{"formula": "Br/Ge(100)-(2×1) with Br-Ge-Ge-Br dimers", "case": "etch step (*Ge)2(*GeBr)GeBr + HF(g) → (*Ge)2GeBrF + *GeHBr (HF breaking the Ge-Ge dimer bond), simulation box with 1.28 nm² in-plane area", "xc": "r²SCAN+rVV10", "Ge-F distance at the transition state (a bond that the reaction forms) [Å]": 2.00, "Ge-H distance at the transition state (a bond that the reaction forms) [Å]": 1.84, "fluorine–hydrogen separation in the transition state for the bond that breaks [Å]": 1.09, "scissile Ge–Ge bond length in the transition-state geometry [Å]": 3.28, "lower bound for the imaginary wavenumber at the transition state [cm⁻¹]": 455}